According to RPA@r2SCAN, TaCr2InB4 (Pmmm) has an enthalpy of formation of -0.37 eV atom⁻¹.

At the LDA level, Hf2NiRh (P4/mmm) shows a calculated electronic band gap of 0.00 eV.